First-principles data

CsNa3Pa4O12 (Im-3) by r2SCAN shifted to the HSE06 gap -> energy at which direct absorption first reaches 10 per micrometre 5.69 eV, α at 589 nm (direct transitions only) 0.00 per μm, ideal solar cell efficiency for a 0.5 μm thick absorber with direct absorption only 0.0 %